DFT-PBE predicts that a (010)-oriented surface of BaN2 (C2/c) (6.5 Å thick film) (remark: doubtful: it includes the strain energy of another functional's geometry) has a surface energy of 0.54 J/m2.

DFT-PBE predicts that a (100)-oriented surface of Ag2Tl2AsCl (Pmn2_1) (6.9 Å thick film) has a surface energy of 0.17 J/m2.

revPBE gives the (11-20) surface of wurtzite CdS (P63mc) (4.2 Å film) (remark: doubtful: it includes the strain energy of another functional's geometry) a surface energy of 0.28 J/m2.

MACE-MPA-0 (machine-learned potential) gives a (001)-oriented surface of α-Sr2VO4 (6.3 Å thick film) a surface energy of 0.61 J/m2.

DFT-PBE gives a (110)-oriented surface of CsCl-type LaHg (Pm-3m) (13.8 Å thick film) a surface energy of 0.67 J/m2.

MACE-MPA-0 (machine-learned potential) predicts that a (110)-oriented surface of BeCo (Pm-3m) (3.6 Å thick film) has a surface energy of 2.72 J/m2.

DFT-PBEsol gives the (010) surface of M'-YTaO4 (P2/c) (10.8 Å film) a surface energy of 0.74 J/m2.

DFT-PBE gives the (001) surface of rock-salt NbC (Fm-3m) (13.5 Å film) a surface energy of 1.36 J/m2. In experiments on NbC (Fm-3m), the mean surface energy is 2.35 J/m².

rSCAN gives the (100) surface of Mg5Se2Te3 (C2/m) (13.7 Å film) (remark: doubtful: it includes the strain energy of another functional's geometry) a surface energy of 0.38 J/m2.

DFT-PBE gives a (100)-oriented surface of GaAl2Sb2As (Imm2) (8.6 Å thick film) a surface energy of 0.52 J/m2.

CHGNet 0.3.0 (machine-learned potential) predicts that the (010) surface of La2NiSnO6 (P21/c) (5.8 Å film) has a surface energy of 0.74 J/m2.

DFT-r2SCAN gives the (111) surface of Rb2SbCl6 (Fm-3m) (11.7 Å film) a surface energy of 0.08 J/m2.

DFT-PBE predicts that a (11-20)-oriented surface of TaNbC (P3m1) (4.7 Å thick film) (remark: doubtful: it includes the strain energy of another functional's geometry) has a surface energy of 3.23 J/m2.

MACE-MPA-0+D3(BJ) (machine-learned potential) gives a (100)-oriented surface of t-ZrO2 (9.0 Å thick film) a surface energy of 1.64 J/m2. As measured, ZrO2 (tetragonal, P42/nmc) has a mean surface energy of 0.9 J/m² (nanostructure, surface enthalpy, nanocrystalline samples, area from XRD crystallite size, oxide melt solution calorimetry).

DFT-PBE predicts that the (010) surface of Al6As3SbP2 (Cm) (18.1 Å film) (remark: doubtful: it includes the strain energy of another functional's geometry) has a surface energy of 0.86 J/m2.

PW91 gives a (010)-oriented surface of CaAg (Cmcm) (5.7 Å thick film) (remark: doubtful: it includes the strain energy of another functional's geometry) a surface energy of 0.51 J/m2.

DFT-PBEsol predicts that the (110) surface of rock-salt ZrN (Fm-3m) (6.5 Å film) (remark: doubtful: it includes the strain energy of another functional's geometry) has a surface energy of 3.06 J/m2.

SevenNet-l3i5 (machine-learned potential) predicts that a (100)-oriented surface of CoNiGeSi (P2_1) (13.7 Å thick film) has a surface energy of 0.70 J/m2.

MEAM (force field) predicts that a (111)-oriented surface of Cu3Au-type TiPt3 (4.5 Å thick film) has a surface energy of 2.21 J/m2.

MACE-MPA-0 (machine-learned potential) gives the (100) surface of CrMnB8 (C2/m) (10.8 Å film) a surface energy of 3.55 J/m2.

PBE+D3(BJ) predicts that a (110)-oriented surface of antifluorite Li2O (14.7 Å thick film) has a surface energy of 1.64 J/m2.

RPBE gives a (001)-oriented surface of W2MoSi6 (C222) (6.6 Å thick film) (remark: doubtful: it includes the strain energy of another functional's geometry) a surface energy of 1.90 J/m2.

DFT-PBE gives a (10-10)-oriented surface of 2H-Au (5.0 Å thick film) a surface energy of 0.60 J/m2. In the lab, Au (fcc, Fm-3m) shows a mean surface energy of 1.4 J/m².

DFT-PBEsol predicts that a (001)-oriented surface of MnSe2 (Pa-3) (11.6 Å thick film) (remark: not the ground state) has a surface energy of 0.75 J/m2.